Relaxed structures from a DFT study of these cases:
- an O vacancy with added F near the interface of SiO2 on Si0.5Ge0.5(001) strained to Si
- an O vacancy near the interface of SiO2 on Si0.5Ge0.5(001) strained to Si

They can include metastable forms and reference structures, such as a clean host or a free molecule. Learned potentials proposed many of the starting structures, and made any amorphous part.

A periodic cell (FGe44H6O68Si89, net moment 1 μB), relaxed in HSE06:
208
Lattice="10.8886 0 0 0 10.8886 0 0.5626 0.159 30.5215" pbc="T T T"
O 2.864 8.153 0.155
O 8.368 2.669 0.272
Si 4.398 4.151 0.633
Si 1.696 7.077 0.601
Si 3.932 9.315 0.644
Si 1.318 1.226 0.713
Si 7.277 1.54 0.773
Si 7.504 7.349 0.778
Si 9.142 9.105 0.755
Si 9.438 3.78 0.854
Si 2.806 5.397 1.88
Si 8.305 5.493 2.01
Ge 0.136 8.225 1.972
Ge 5.621 8.227 1.955
Si 2.798 10.864 2.018
Ge 5.709 2.794 2.054
Si 8.275 10.819 2.123
Ge 0.105 2.627 2.179
Ge 4.202 6.767 3.319
Ge 4.204 1.385 3.365
Si 1.532 4.083 3.397
Ge 9.704 6.791 3.436
Si 1.482 9.546 3.443
Si 7.01 4.159 3.478
Si 6.875 9.555 3.492
Ge 9.614 1.265 3.566
Si 2.88 2.767 4.794
Ge 5.549 5.434 4.839
Si 2.87 8.176 4.752
Si 8.3 8.194 4.798
Si 8.312 2.767 4.858
Ge 0.166 5.394 4.852
Ge 0.138 10.808 4.936
Ge 5.523 10.9 4.874
Ge 1.541 1.385 6.229
Si 4.183 4.087 6.241
Ge 1.557 6.819 6.217
Ge 6.967 6.827 6.228
Si 4.145 9.515 6.224
Ge 6.954 1.398 6.251
Si 9.654 4.07 6.259
Si 9.601 9.485 6.276
Si 2.856 5.426 7.639
Si 8.293 5.41 7.622
Ge 5.568 8.218 7.635
Ge 11.028 8.173 7.645
Si 2.832 10.858 7.632
Si 8.281 10.866 7.641
Ge 0.148 2.746 7.666
Ge 5.575 2.779 7.66
Ge 4.171 1.365 9.021
Si 1.536 4.09 9.05
Ge 9.636 6.773 9.035
Si 1.5 9.537 9.049
Ge 9.621 1.351 9.064
Si 6.975 4.102 9.062
Ge 4.184 6.817 9.053
Si 6.943 9.555 9.052
Si 2.874 2.759 10.442
Si 8.286 8.178 10.398
Ge 5.554 10.902 10.447
Si 8.29 2.752 10.469
Ge 5.58 5.427 10.461
Ge 11.023 5.389 10.451
Si 2.845 8.223 10.451
Ge 11.013 10.853 10.479
Ge 1.528 6.793 11.838
Si 9.581 9.493 11.817
Si 4.168 9.587 11.85
Ge 1.552 1.375 11.852
Ge 6.904 1.41 11.893
Si 4.211 4.076 11.866
Si 9.649 4.063 11.868
Ge 6.97 6.829 11.858
Si 2.904 5.429 13.24
Si 8.289 5.391 13.237
Ge 10.95 8.133 13.202
Ge 5.57 8.268 13.214
Si 8.212 10.809 13.191
Ge 11.053 2.738 13.266
Si 2.883 10.921 13.305
Ge 5.538 2.8 13.387
Ge 9.592 1.262 14.522
Si 1.48 9.479 14.511
Si 1.577 4.11 14.634
Ge 4.237 6.867 14.627
Ge 9.565 6.775 14.672
Si 6.892 9.565 14.702
Si 6.995 4.155 14.751
Ge 4.152 1.419 14.867
Si 10.962 10.722 15.827
Si 8.329 2.647 15.992
Ge 11.034 5.395 15.998
Si 2.786 8.2 15.954
Si 8.239 8.195 16.047
Ge 5.792 5.75 16.114
Si 2.972 3.05 16.235
Ge 5.612 10.917 16.247
O 1.072 0.865 16.613
Si 10.061 3.616 17.203
Si 1.698 6.615 17.252
Si 9.507 9.649 17.285
Si 4.456 4.392 17.388
Si 3.978 9.58 17.389
Si 7.407 1.095 17.51
Si 0.77 2.012 17.713
O 2.246 2.696 17.709
Ge 6.967 7.15 17.791
O 8.494 10.813 17.833
O 5.533 3.421 18.122
H 3.065 10.507 18.111
H 9.689 4.057 18.555
F 3.73 5.126 18.619
O 10.076 8.874 18.609
O 1.15 7.116 18.709
Si 5.363 8.529 18.902
O 7.223 1.802 18.981
O 11.178 1.261 19.057
Si 6.558 3.23 19.347
Si 10.689 7.622 19.432
O 7.652 4.423 19.469
O 9.632 6.389 19.505
Si 8.057 5.99 19.671
O 5.974 9.826 19.725
O 4.787 7.525 20.067
Si 10.917 1.262 20.645
O 5.75 3.18 20.725
O 11.105 8.148 20.899
O 9.34 1.194 21.038
O 4.686 0.813 21.2
O 0.654 2.629 21.195
O 7.746 6.334 21.237
Si 5.659 10.417 21.204
O 0.71 10.795 21.23
O 3.236 2.961 21.495
Si 4.711 2.366 21.65
Si 4.583 7.694 21.666
O 1.6 4.983 21.921
Si 10.953 9.444 21.851
O 7.047 10.888 21.856
O 3.064 7.279 22.016
O 4.919 9.238 22.042
Si 8.607 0.225 22.117
Si 1.78 3.363 22.074
O 9.364 9.685 22.071
O 5.558 6.736 22.516
Si 7.043 6.135 22.686
Si 2.343 6.09 22.835
O 6.995 4.573 23.124
O 5.258 2.54 23.163
O 0.779 9.175 23.262
O 8.772 0.874 23.578
O 1.536 2.837 23.577
O 3.482 5.257 23.625
O 1.353 6.718 23.937
O 7.773 6.96 23.87
Si 6.217 3.49 24.053
H 1.972 3.257 24.322
Si 0.685 8.093 24.451
O 10.052 7.778 24.807
O 7.223 2.542 24.88
Si 8.103 1.192 25
O 5.332 4.302 25.138
Si 3.936 5.1 25.154
Si 8.615 7.231 25.223
O 7.185 10.813 25.457
O 1.411 8.675 25.75
O 2.751 4.21 25.819
O 4.092 6.544 25.839
O 9.321 1.459 26.025
O 8.757 5.83 26.038
O 7.958 8.372 26.175
O 5.444 8.825 26.223
Si 6.883 9.555 26.438
H 2.873 10.624 26.425
O 0.782 2.675 26.67
Si 4.56 7.65 26.924
Si 2.17 9.447 26.945
Si 10.173 2.235 27.146
Si 2.053 3.56 27.122
O 9.392 3.62 27.495
Si 9.002 5.197 27.506
O 3.256 8.379 27.548
O 3.155 2.629 27.84
O 5.33 4.161 27.926
O 6.909 10.167 27.944
O 5.43 6.841 28.034
O 1.637 4.76 28.105
O 1.096 9.936 28.056
O 10.215 6.037 28.206
O 5.404 1.464 28.275
O 7.633 5.367 28.341
O 10.363 1.173 28.361
Si 4.599 2.839 28.528
Si 6.05 5.457 28.606
Si 6.168 0.236 29.016
Si 0.602 5.529 29.072
Si 11.031 10.758 29.071
O 9.923 9.749 29.7
O 1.431 6.71 29.797
O 5.102 10.229 29.844
H 7.768 7.272 29.871
O 7.257 0.914 29.989
O 4.43 3.158 30.106
O 10.912 4.48 30.141
O 5.777 5.388 30.208
H 2.487 2.279 30.254
O 0.969 0.336 30.372

A periodic cell (FGe44H6O68Si89, charge -1), relaxed in HSE06:
208
Lattice="10.8886 0 0 0 10.8886 0 0.5626 0.159 30.5215" pbc="T T T"
O 2.864 8.153 0.149
O 8.366 2.668 0.267
Si 4.404 4.15 0.629
Si 1.696 7.075 0.6
Si 3.932 9.314 0.643
Si 1.322 1.226 0.711
Si 7.276 1.539 0.773
Si 7.508 7.351 0.778
Si 9.148 9.109 0.753
Si 9.437 3.779 0.852
Si 2.808 5.395 1.877
Si 8.307 5.493 2.012
Ge 0.138 8.224 1.974
Ge 5.621 8.226 1.956
Si 2.798 10.863 2.02
Ge 5.71 2.794 2.057
Si 8.275 10.819 2.124
Ge 0.101 2.622 2.177
Ge 4.2 6.767 3.321
Ge 4.203 1.387 3.37
Si 1.531 4.081 3.396
Ge 9.704 6.793 3.441
Si 1.481 9.547 3.448
Si 7.008 4.161 3.483
Si 6.875 9.556 3.494
Ge 9.61 1.266 3.57
Si 2.877 2.77 4.8
Ge 5.546 5.437 4.846
Si 2.868 8.176 4.757
Si 8.298 8.197 4.805
Si 8.31 2.769 4.865
Ge 0.168 5.395 4.856
Ge 0.135 10.81 4.942
Ge 5.524 10.902 4.88
Ge 1.537 1.389 6.237
Ge 1.558 6.819 6.227
Ge 6.964 6.831 6.236
Si 4.144 9.516 6.229
Ge 6.952 1.401 6.262
Si 4.178 4.091 6.251
Si 9.653 4.073 6.265
Si 9.598 9.489 6.285
Si 8.291 5.413 7.628
Ge 5.564 8.222 7.646
Si 2.831 10.86 7.637
Ge 0.144 2.75 7.677
Ge 5.571 2.784 7.669
Si 2.854 5.429 7.658
Ge 11.025 8.175 7.654
Si 8.279 10.87 7.657
Ge 4.165 1.371 9.028
Ge 9.632 6.776 9.044
Ge 9.619 1.358 9.081
Si 1.526 4.094 9.069
Si 6.973 4.108 9.072
Ge 4.186 6.822 9.074
Si 1.5 9.539 9.056
Si 6.935 9.56 9.067
Si 8.28 8.178 10.408
Si 2.87 2.762 10.458
Si 8.285 2.762 10.486
Ge 5.587 5.431 10.482
Ge 11.008 5.394 10.473
Si 2.841 8.229 10.468
Ge 5.543 10.912 10.46
Ge 11.018 10.857 10.489
Si 9.581 9.495 11.818
Ge 1.555 1.373 11.872
Ge 6.89 1.425 11.905
Si 4.209 4.081 11.88
Si 9.628 4.076 11.902
Ge 1.525 6.792 11.855
Ge 6.983 6.827 11.886
Si 4.157 9.602 11.87
Ge 10.941 8.136 13.21
Ge 5.566 8.271 13.211
Si 8.207 10.816 13.182
Ge 11.057 2.751 13.272
Si 2.904 5.43 13.258
Si 8.275 5.396 13.311
Ge 5.531 2.811 13.415
Si 2.88 10.93 13.351
Ge 9.578 1.282 14.507
Si 1.469 9.466 14.533
Ge 4.227 6.896 14.63
Si 1.581 4.102 14.654
Ge 9.604 6.772 14.72
Si 6.891 9.57 14.688
Si 6.938 4.177 14.828
Ge 4.142 1.459 14.916
Si 10.933 10.728 15.806
Si 8.333 2.662 15.994
Ge 11.139 5.454 16.047
Si 2.727 8.143 15.982
Si 8.235 8.203 16.038
Ge 5.663 5.744 16.204
Ge 5.618 10.915 16.233
Si 2.994 3.122 16.309
O 1.053 0.856 16.594
Si 10.086 3.647 17.167
Si 3.971 9.561 17.346
Si 9.502 9.655 17.279
Si 2.005 6.383 17.369
Si 7.407 1.096 17.495
Si 4.16 4.647 17.612
Si 0.756 2.007 17.689
O 2.248 2.639 17.739
Ge 6.969 7.151 17.769
O 8.493 10.813 17.876
O 5.452 3.62 18.087
H 3.087 10.502 18.09
H 9.69 4.036 18.531
O 10.17 8.83 18.527
O 1.241 7.001 18.726
O 7.112 1.857 18.913
Si 5.373 8.54 18.866
O 11.134 1.261 19.032
F 3.719 4.923 19.152
Si 6.469 3.307 19.273
Si 10.77 7.566 19.359
O 7.637 4.435 19.46
O 9.658 6.375 19.459
Si 8.079 5.994 19.633
O 5.974 9.835 19.707
O 4.795 7.535 20.037
Si 10.893 1.257 20.616
O 5.714 3.203 20.691
O 11.129 8.133 20.839
O 9.318 1.183 21.025
O 4.686 0.815 21.187
O 0.629 2.619 21.185
O 7.785 6.348 21.212
Si 5.652 10.417 21.183
O 0.692 10.789 21.196
O 3.211 2.925 21.532
Si 4.707 2.373 21.622
Si 4.593 7.69 21.631
Si 10.947 9.419 21.786
O 1.591 4.973 21.917
O 7.036 10.873 21.86
O 3.079 7.263 21.997
O 4.91 9.236 22.021
O 9.355 9.655 22.014
Si 8.601 0.195 22.092
Si 1.752 3.35 22.068
O 5.58 6.741 22.485
Si 7.067 6.144 22.646
Si 2.353 6.078 22.811
O 5.277 2.543 23.133
O 7.015 4.584 23.102
O 0.76 9.157 23.212
O 8.79 0.816 23.568
O 1.474 2.851 23.579
O 3.489 5.245 23.609
O 7.79 6.964 23.849
O 1.373 6.717 23.923
Si 6.237 3.491 24.014
H 1.943 3.258 24.309
Si 0.694 8.095 24.414
O 7.251 2.54 24.835
O 10.072 7.769 24.813
Si 8.116 1.183 24.974
O 5.351 4.29 25.115
Si 3.956 5.089 25.131
Si 8.624 7.232 25.202
O 7.184 10.823 25.463
O 1.431 8.708 25.698
O 2.772 4.21 25.819
O 4.118 6.535 25.818
O 9.332 1.461 26.003
O 8.756 5.833 26.027
O 7.964 8.375 26.156
O 5.448 8.825 26.221
Si 6.889 9.556 26.43
H 2.893 10.629 26.44
O 0.791 2.678 26.663
Si 4.565 7.642 26.906
Si 2.175 9.444 26.921
Si 10.18 2.234 27.126
Si 2.064 3.562 27.114
O 9.397 3.618 27.479
Si 9.005 5.196 27.491
O 3.249 8.361 27.52
O 3.16 2.627 27.84
O 5.338 4.155 27.917
O 6.915 10.158 27.943
O 5.43 6.836 28.026
O 1.089 9.921 28.03
O 1.642 4.758 28.102
O 10.22 6.033 28.195
O 10.368 1.168 28.341
O 5.409 1.457 28.268
O 7.638 5.365 28.331
Si 4.607 2.834 28.522
Si 6.054 5.454 28.597
Si 6.172 0.23 29.012
Si 0.604 5.525 29.067
Si 11.041 10.755 29.052
O 9.934 9.755 29.698
O 1.43 6.707 29.795
O 5.103 10.226 29.841
H 7.772 7.272 29.871
O 7.257 0.912 29.986
O 4.444 3.154 30.1
O 10.908 4.477 30.134
O 5.781 5.385 30.199
O 0.998 0.341 30.337
H 2.5 2.296 30.273

A periodic cell (FGe44H6O68Si89, charge -1), relaxed in HSE06:
208
Lattice="10.8886 0 0 0 10.8886 0 0.5626 0.159 30.5215" pbc="T T T"
O 2.885 8.149 0.145
O 8.389 2.665 0.269
Si 4.423 4.152 0.632
Si 1.715 7.074 0.597
Si 3.954 9.31 0.637
Si 1.338 1.225 0.716
Si 7.297 1.536 0.772
Si 7.529 7.345 0.779
Si 9.166 9.104 0.753
Si 9.458 3.777 0.854
Si 2.827 5.394 1.877
Si 8.328 5.489 2.016
Ge 0.158 8.221 1.972
Ge 5.642 8.221 1.953
Si 2.818 10.856 2.016
Ge 5.731 2.791 2.055
Si 8.295 10.815 2.122
Ge 0.126 2.625 2.18
Ge 4.224 6.76 3.319
Ge 4.225 1.379 3.365
Si 1.556 4.078 3.398
Ge 9.729 6.787 3.442
Si 1.504 9.537 3.448
Si 7.032 4.152 3.484
Si 6.897 9.549 3.491
Ge 9.635 1.259 3.566
Si 2.901 2.76 4.797
Ge 5.57 5.427 4.844
Si 2.892 8.164 4.757
Si 8.32 8.189 4.803
Si 8.334 2.757 4.862
Ge 0.192 5.387 4.858
Ge 0.157 10.8 4.94
Ge 5.545 10.893 4.876
Ge 1.562 1.377 6.233
Si 4.205 4.078 6.249
Ge 1.587 6.805 6.23
Ge 6.989 6.82 6.232
Si 4.169 9.503 6.226
Ge 6.976 1.388 6.257
Si 9.678 4.059 6.262
Si 9.62 9.479 6.286
Si 8.316 5.4 7.622
Ge 0.16 8.159 7.649
Ge 5.589 8.208 7.643
Si 2.852 10.844 7.631
Ge 0.171 2.737 7.675
Ge 5.596 2.767 7.665
Si 2.885 5.412 7.661
Si 8.299 10.859 7.658
Ge 4.191 1.348 9.02
Ge 9.661 6.754 9.04
Ge 9.645 1.345 9.078
Si 1.56 4.07 9.07
Si 6.999 4.093 9.062
Ge 4.218 6.806 9.076
Si 1.522 9.522 9.051
Si 6.958 9.543 9.068
Si 8.311 8.159 10.401
Si 2.894 2.723 10.457
Si 8.316 2.758 10.479
Ge 5.621 5.412 10.481
Ge 11.047 5.377 10.467
Si 2.861 8.21 10.463
Ge 11.035 10.833 10.483
Ge 5.555 10.886 10.462
Si 9.611 9.466 11.822
Ge 1.573 1.329 11.875
Ge 6.923 1.405 11.878
Si 4.231 4.058 11.861
Si 9.671 4.065 11.898
Ge 1.549 6.781 11.86
Ge 7.022 6.812 11.884
Si 4.16 9.579 11.877
Si 2.928 5.402 13.244
Ge 10.98 8.128 13.236
Ge 5.579 8.24 13.195
Si 8.226 10.793 13.16
Ge 11.079 2.714 13.264
Si 8.364 5.425 13.31
Ge 5.566 2.788 13.376
Si 2.85 10.859 13.381
Ge 9.623 1.215 14.494
Si 1.598 4.073 14.636
Ge 4.259 6.852 14.619
Si 7.029 4.145 14.736
Si 1.492 9.369 14.657
Si 6.907 9.544 14.655
Ge 4.158 1.42 14.841
Ge 9.675 6.787 14.797
Si 8.385 2.645 15.923
Si 10.929 10.691 15.892
Ge 0.307 5.39 16.102
Ge 5.805 5.704 16.101
Si 2.739 7.953 16.08
Si 8.266 8.266 16.071
Si 3.053 3.081 16.228
Ge 5.581 10.862 16.159
O 1.073 0.861 16.583
Si 10.093 3.599 17.189
Si 3.939 9.525 17.307
Si 7.25 1.211 17.365
Si 4.082 4.835 17.369
Si 9.377 9.807 17.395
Si 0.834 2.013 17.694
O 2.343 2.611 17.674
Si 1.907 6.231 17.692
Ge 6.944 7.191 17.738
O 8.35 0.109 17.909
H 3.038 10.482 18.005
H 9.621 3.988 18.531
O 1.075 7.445 18.519
O 6.656 2.131 18.58
O 4.905 4.183 18.666
O 9.874 9.023 18.747
F 1.71 5.157 18.935
Si 5.331 8.558 18.855
O 0.361 1.263 19.051
Si 6.22 3.514 19.308
O 7.504 4.521 19.378
O 9.622 6.44 19.412
Si 10.64 7.724 19.371
Si 8.041 6.052 19.605
O 5.929 9.847 19.708
O 4.762 7.53 20.02
Si 10.934 1.25 20.623
O 5.809 3.142 20.817
O 11.074 8.144 20.883
O 9.341 1.168 20.975
O 0.648 2.602 21.235
O 7.799 6.334 21.211
Si 5.647 10.408 21.199
O 0.712 10.784 21.23
O 4.671 0.799 21.271
O 3.247 2.956 21.532
Si 4.591 7.673 21.624
Si 4.722 2.358 21.7
Si 10.95 9.432 21.839
O 7.053 10.873 21.823
O 1.59 4.958 21.979
O 3.079 7.248 21.998
O 4.934 9.208 22.034
Si 8.609 0.231 22.083
Si 1.781 3.339 22.097
O 9.371 9.696 22.107
O 5.581 6.707 22.453
Si 7.073 6.128 22.642
Si 2.365 6.074 22.842
O 7.021 4.574 23.119
O 5.255 2.542 23.224
O 0.796 9.155 23.245
O 8.758 0.925 23.53
O 1.555 2.806 23.605
O 3.52 5.256 23.628
O 7.779 6.962 23.847
O 1.404 6.718 23.965
Si 6.243 3.507 24.062
H 2.008 3.236 24.333
Si 0.706 8.088 24.442
O 10.073 7.755 24.791
O 7.25 2.566 24.904
Si 8.126 1.211 24.974
O 5.379 4.339 25.154
Si 3.97 5.112 25.155
Si 8.626 7.228 25.194
O 7.218 10.824 25.441
O 1.409 8.69 25.749
O 2.791 4.216 25.829
O 4.108 6.561 25.838
O 9.362 1.459 25.989
O 8.761 5.832 26.023
O 7.979 8.377 26.149
O 5.468 8.838 26.22
Si 6.912 9.565 26.419
H 2.883 10.633 26.411
O 0.809 2.68 26.67
Si 4.582 7.663 26.918
Si 2.184 9.456 26.935
Si 10.195 2.235 27.123
Si 2.081 3.563 27.122
O 9.406 3.616 27.471
Si 9.016 5.195 27.487
O 3.276 8.394 27.538
O 3.176 2.626 27.846
O 5.347 4.163 27.925
O 6.94 10.175 27.929
O 5.449 6.847 28.029
O 1.661 4.76 28.108
O 1.12 9.946 28.056
O 10.234 6.029 28.189
O 10.372 1.171 28.341
O 5.427 1.463 28.271
O 7.651 5.365 28.331
Si 4.622 2.838 28.527
Si 6.069 5.461 28.6
Si 6.194 0.234 29.008
Si 0.618 5.527 29.066
Si 11.046 10.765 29.064
O 9.945 9.751 29.696
O 1.442 6.711 29.793
O 5.131 10.22 29.835
H 7.798 7.262 29.872
O 7.28 0.912 29.984
O 4.461 3.154 30.106
O 10.923 4.48 30.134
O 5.798 5.39 30.202
H 2.521 2.278 30.265
O 0.979 0.355 30.362
